DFT results

Compound  Symmetry  System  Method  Remark  Result
lone Zr adatom on the dehydroxylated, siloxane-reconstructed α-quartz SiO₂(0001) surface  -  -  r2SCAN+rVV10  -  distance to the closest O atom at the transition state for the easiest surface hop 2.61 Å; adatom height at the transition state of the easiest hop, relative to the clean surface's outermost atom 2.49 Å; Bader charge in the transition state (TS) of the easiest hop 0.15 e; magnitude of the Hirshfeld atomic spin population N↑ − N↓ of the adatom at the easiest hop's saddle point 3.63 Bohr magnetons
Ge vacancy near the SiO₂/relaxed Si₀.₂₅Ge₀.₇₅(001) interface  -  4.7 Å from interface 2 on the Si₀.₂₅Ge₀.₇₅ side, at a site with 3 Ge and 1 Si nearest neighbours  HSE06  one site in one model; one charge is only metastable; a nearby site is lower; a lower state of another sort isn't counted; includes a wider rearrangement of the stack; the carrier is trapped on other atoms nearby; this method missed its lab check  (+1/0) charge transition level above the VBM of Si₀.₂₅Ge₀.₇₅ -0.34 eV; energy from the +1/0 defect transition level up to the Si₀.₂₅Ge₀.₇₅ CBM 1.17 eV; defect level (+1/0) above E_V of a-SiO₂ 4.03 eV; E_c − E(+1/0), amorphous SiO₂ 3.44 eV
GeSe glass  -  one Ar atom, at one cell's bottleneck, in a ring of 10 Ge and 6 Se atoms, centred 2.32 Å from the nearest atom of the undisturbed glass, closest contact Ar to Se 2.97 Å, at the transition state  r2SCAN+rVV10  a learned potential made the glass; the top is approximate, as no saddle converged  maximum guest harmonic frequency in the frozen-host approximation 190 cm^-1; 2nd highest harmonic vibrational wavenumber of the guest in the rigid glass 160 cm^-1
amorphous Ga-Zn oxide (Ga:Zn = 2:1)  -  Ga atom (bonded to 4 O; 2.51 Å from the defect) at interstitial H (charge +1; as a hydroxyl; nearest metals Ga at 2.5 Å, Zn at 2.6 Å, Ga at 3.2 Å, Zn at 3.3 Å and Ga at 3.3 Å)  r²SCAN  such values missed their lab check; a learned potential made the glass; includes a lasting rearrangement of the glass  ⁷¹Ga quadrupole coupling constant (C_Q) -13.7 MHz; η_Q 0.61
tetragonal strontium titanate  I4/mcm, tetragonal  Ag replacing Ti, in the q = -3 charge state  r²SCAN  such values missed their lab check, which had only other elements  ΔE_B(Sr 3d) w.r.t. perfect bulk (initial-state approx., 1 atom, 3.3 Å from defect center) 0.15 eV; Sr 3d binding-energy shift from the defect-free crystal in the initial-state approximation (average of 2 atoms 3.4 Å from the defect center, 3rd highest shift of 3 distinct groups at that distance) -0.05 eV; initial-state Sr 3d BE shift vs. pristine bulk (3-atom average, 3.4 Å from defect center, 2nd highest value of 3 site types there) 0.02 eV; average Sr 3d BE shift vs. the defect-free crystal in the initial-state approximation (2 atoms 3.4 Å from the defect centre, highest-valued of 3 groups at this distance) 0.09 eV; titanium 2p initial-state chemical shift in binding energy, referenced to the perfect lattice and averaged over the 5 atoms in the lower-valued of 2 distinct sets lying 3.9 Å from the centre of the defect -0.60 eV; initial-state ΔE_B(Ti 2p) w.r.t. perfect crystal (one atom at r = 3.9 Å from defect center, higher-valued of 2 site types at this r) -0.55 eV
zircon-type ZrSiO₄  -  migration of the Be interstitial, path: the lowest for long-range travel along one line, charge +2  HSE06  not checked against measurements  minimum eigenvalue of ΔP_ij = P_ij(saddle) − ⟨P_ij(ground state)⟩, averaged over orientations, P being the elastic dipole tensor (positive for expansion) -3.1 eV; second-largest eigenvalue of the migration dipole tensor P_sad − ⟨P_gs⟩, ground state averaged over its orientations, positive sign for dilation 1.0 eV; ΔP_max, largest principal elastic dipole of the transition state after subtracting the orientation-averaged ground-state dipole (positive for dilatation of the crystal) 4.0 eV
Mo–N bond-breaking step in wet etching of surface-oxidized molybdenum nitride by aqueous HF with H₃O⁺ (MoO₂(OH)-NHMoO₂OH cluster)  -  with 3 extra waters treated explicitly, 1 mol L⁻¹ preassembled etchant, metal first coordinates the incoming group  ωB97M-V/SMD//B3LYP-D4  this method missed its lab check; the metal has fewer neighbors than in many solids, so may react far more easily than its film; the metal may hold too few waters; ωB97M-V's barriers on metals are below measured ones; forms with a further bridge, which can be much lower, were left out  Δ‡G at 25 °C (greatest increase from the reactants or any preceding local minimum) 35.6 kJ mol⁻¹; log10 of the Eyring rate constant per bond (s⁻¹) at 25 °C and 1 M preassociated etchant 6.6
amorphous oxide with a metal composition of In:Ga:Zn = 2:1:3  -  metal atom (of those within 4 Å) whose 1s level changes most at an O vacancy (charge +2)  LAK ΔSCF on r2SCAN geometries  not checked against measurements; a learned potential made the glass; without the cell's charged background, about 0.2 eV higher per unit of positive charge; some sites include a lasting rearrangement of the glass  In 3d XPS binding-energy shift from the element's average in the defect-free film (mean over 13 In-occupied sites) 0.34 eV; lower end of the range of In 3d binding-energy shifts ΔE_b at 13 In sites (zero at the In mean of the film without defects) -0.13 eV; In 3d chemical shift with respect to the average In 3d binding energy in the defect-free film, highest of 13 sites where that atom is indium 1.20 eV; ΔE_B(In 3d) relative to the In average in the defect-free film (mean of the 3 sites coordinated to 4 O) 0.29 eV; ΔE_B(In 3d) relative to the In average in the defect-free film (mean of the 8 sites coordinated to 5 O) 0.22 eV; Zn 2p XPS binding-energy shift from the element's average in the defect-free film (mean over 17 Zn-occupied sites) 0.40 eV
hydroxylated α-Al₂O₃(0001) surface with 15.3 bridging OH groups per nm²  -  band of the bend of CH bonded to two C and Hf (mixed with the C-C stretch of CH bonded to two C; C-C stretch of CH3 bonded to C; the 3rd highest in wavenumber of 8 such; one mode per cell) at the reacting site after the step O-H* + Hf(MeCp)2Me(OMe) → O-Hf(MeCp)2(OMe)* + CH4, computational cell 1.4 nm² in area  r2SCAN+rVV10  the product may have lower forms  contribution of the assigned motion to the band 39 %
Al₂O₃/GaN(0001)  -  Al atom (bonded to 4 O at 1.76 to 1.86 Å; 2.1 Å from the defect's centre; 2.2 Å into the amorphous Al2O3 from the interface at the Ga face (0001) of GaN) at an O vacancy with added 2 H (charge +2; 0.9 Å into the amorphous Al2O3 from the interface at the Ga face (0001) of GaN) in a stack  PBEsol ΔSCF on HSE06 geometries  atoms' shifts narrowly missed their lab check; one small model of the interface; the glass has partly ordered; the frozen core made Al's shifts 12% off in test molecules  Al 2p CLS vs. mean BE inside defect-free a-Al₂O₃ 1.10 eV; Al 2p initial-state shift with respect to the average binding energy in the interior of the amorphous Al₂O₃ without the defect 1.25 eV; final-state shift ΔE_FS(Al 2p) vs. the mean line inside a-Al₂O₃ without the defect -0.15 eV
an O vacancy with 2 N in place of 2 O beside it near the interface of amorphous SiO2 on β-Ga2O3(-201)  -  1.0 Å into the β-Ga2O3 from interface 1  TASK  one site in one model; shallow levels aren't counted; involves a charge at which two N have bonded as N2 or its anion; the defect moves or rebonds away from this site; includes a wider rearrangement of the stack  most stable charge state q with Fermi level at the valence-band maximum of β-Ga₂O₃ 4 e; thermodynamically stable charge state with Fermi level at the conduction band edge of β-Ga₂O₃ 0.00 e
tetragonal ordered In₀.₅Al₀.₅P  P-4m2, tetragonal  K replacing In  r2SCAN with HSE06 band edges  a further charge may be stable  highest stable charge q 1 e; lowest stable charge state -2 e
ZnO (zinc oxide)  -  Fe interstitial defect, q = +2, spin state 2S = 4  HSE06  -  Fe self-force constant along the softest principal axis 8.6 eV/Å²; middle eigenvalue of the on-site force-constant matrix of Fe 9.9 eV/Å²; on-site IFC of Fe (stiffest axis) 17.6 eV/Å²
a shorted capacitor of tetragonal (P4mm) PbZr0.5Ti0.5O3 (001) between V(001) electrodes  -  17 cation planes thick, ending in PbO, ordered alloy, bcc V strained to fit the film, single domain  PBEsol on r2SCAN+rVV10 geometries  the same calculation in HSE06 missed its lab check; the electrode is strained by up to 5.3%; an interface reacted  conduction-band offset from the electrode Fermi level (P away from the interface) 0.74 eV; E_C − E_F at the interface that the polarisation points towards 0.42 eV; Φ_p (P pointing away from the interface) 1.65 eV; hole injection barrier at the electrode to which the polarization points 1.98 eV
cubic HfN (hafnium nitride)  Fm-3m, cubic  Be replacing N, Δμ_i ≤ 0 and vacancy E_f ≥ 0 as the only bounds on the rich limits, no limits from other compounds  r²SCAN  not checked against measurements  Be impurity formation energy in the Hf-rich limit, referenced to bulk Be 1.05 eV; Be impurity formation energy in the N-rich limit, referenced to bulk Be 1.94 eV
the aqueous cleavage of the Ti-O bond of Ti(OH)3-OTi(OH)3 (a cluster model of TiO2) by F⁻  -  1 further explicit water, etchant at 1 mol/L, an alternative to the lowest path found, a path on which the metal first binds the new group  PBE0-D3(BJ)/SMD//B3LYP-D4  this method missed its lab check; the metal has fewer neighbors than in many solids, so may react far more easily than its film; the metal may hold too few waters; with so few waters the barrier may be far off; ωB97M-V's barriers on metals are below measured ones; forms with a further bridge, which can be much lower, were left out  Δ‡G at 25 °C (greatest increase from the reactants or any preceding local minimum) 58.2 kJ mol⁻¹